{"formula": "Ir3Se2Te4", "sg": "C2/m", "case": "(110) surface, 11.6 Å film", "xc": "N12", "N(E) within ~0.2 eV of EF [states/eV per atom]": 0.411}
{"formula": "monoclinic Ti₂CoCu₃Al₂", "sg": "Pm", "case": "Zn_Al defect (5-fold site), 1 in 8", "xc": "r2SCAN+rVV10+SOC", "N(E) within ~0.4 eV of EF [states/eV per atom]": 0.644}
{"formula": "monoclinic Cs₂BaSn₂S₄", "sg": "C2/m", "case": "neutral v_Cs defect, 27-atom cell", "xc": "HSE06", "calculated gap between the highest occupied and lowest unoccupied levels [eV]": 0.000}
{"formula": "Mn2Co4ZnIn", "sg": "P4/mmm", "xc": "MACE-MPA-0 (machine-learned potential)", "atomic volume [Å^3/atom]": 12.8}
{"formula": "tetragonal Rh₆Mg₄InGa", "sg": "I4/mmm", "xc": "r²SCAN", "heat of formation [eV/atom]": -0.56}
{"formula": "Ge2As2Te5", "sg": "P-3m1", "xc": "HSE06", "calculated maximum gap around the Fermi energy [eV]": 0.510, "calculated gap between the highest occupied and lowest unoccupied levels [eV]": 0.510}
{"formula": "stannite-type CZTSe", "case": "Mn_Cu defect, 1 in 8", "xc": "r2SCAN+rVV10", "substitutional energy [eV]": -0.52}
{"formula": "trigonal magnesium orthosilicate", "sg": "P3̄m1", "xc": "HSEsol", "calculated maximum gap around the Fermi energy [eV]": 6.709, "calculated gap between the highest occupied and lowest unoccupied levels [eV]": 6.709, "expt.": "Mg2SiO4 (forsterite, Pnma): band gap = 8.4 eV (single crystal)"}
{"formula": "Ba2CoReO6", "sg": "Fm-3m", "case": "Cd substituting for Co, 1 in 4", "xc": "r2SCAN+rVV10", "remark": "not the ground state", "substitutional energy [eV]": 0.47}
{"formula": "tetragonal FePd₈", "sg": "I4/mmm", "xc": "r²SCAN", "atomic volume [Å^3/atom]": 14.7}
{"formula": "orthorhombic YPdAs", "sg": "Pnma", "xc": "PBEsol+DMFT", "largest persistent d-electron local moment in the paramagnet [Bohr magnetons]": 0.000, "largest instantaneous d-shell moment m_inst [Bohr magnetons]": 0.726}
{"formula": "orthorhombic RuPt₄NiGe₄", "sg": "Amm2", "case": "neutral v_Ge defect (next to 1 Ni and 6 Pt), 30-atom cell, from the pure elements", "xc": "SevenNet-0 (machine-learned potential)", "defect formation enthalpy ΔHf [eV]": 1.63}
{"formula": "tetragonal CsHBr₂", "sg": "I4/mcm", "xc": "vdW-DF3-opt2", "calculated band gap [eV]": 4.47}
{"formula": "monoclinic Ba₈Au₂P", "sg": "C2/m", "xc": "MACE-MPA-0 (machine-learned potential)", "heat of formation [eV/atom]": -0.47}
{"formula": "tetragonal ScTiSi", "sg": "P4/nmm", "xc": "WC", "calculated band gap [eV]": 0.00}
{"formula": "GaAl₂N₃", "case": "thin film exposing the (010) face, about 14 Å thick ({110} on the underlying cubic axes)", "xc": "HSE06", "E_vac − E_VBM [eV]": 6.51}
{"formula": "cubic uranium arsenide(110) surface", "sg": "Pm3̄m", "case": "7.3 Å film", "xc": "r2SCAN+SOC", "work function φ [eV]": 3.69}
{"formula": "zeta-Cu₁₀Sn₃", "sg": "P6₃/m", "case": "Li_Cu defect (site 1 of 4), 1 in 20", "xc": "LDA", "substitutional energy [eV]": -0.83}
{"formula": "Ba3Au", "case": "(11-20) film, about 14 Å thick, with Pd for the outermost Au", "xc": "r²SCAN", "work function φ [eV]": 2.26}
{"formula": "A15 Cr₃Ir", "case": "Ag_Ir defect, 1 in 8", "xc": "SevenNet-0 (machine-learned potential)", "substitutional energy [eV]": 2.03}
{"formula": "VMoO5", "sg": "P4/n", "case": "K substituting for Mo, 1 in 4", "xc": "r2SCAN-L", "remark": "doubtful: it includes the strain energy of another functional's geometry", "substitutional energy [eV]": 4.06}
{"formula": "trigonal antimony telluride", "sg": "P3̄m1", "xc": "SCAN+rVV10", "heat of formation [eV/atom]": -0.09, "expt.": "Sb2Te3 (trigonal, R-3m): formation enthalpy = -57 kJ/mol"}
{"formula": "ThFe2Ge2", "sg": "I4/mmm", "case": "(101) surface, 11.3 Å film", "xc": "r²SCAN", "⟨dNN⟩ [angstrom]": 2.511, "extent of the slab's atomic coordinates along the surface normal [angstrom]": 10.99, "shortest interatomic contact [angstrom]": 2.397}
{"formula": "Sc2Ta3C4", "sg": "C2/m", "xc": "r2SCAN+SOC", "N(E) within ~0.4 eV of EF [states/eV per atom]": 0.288}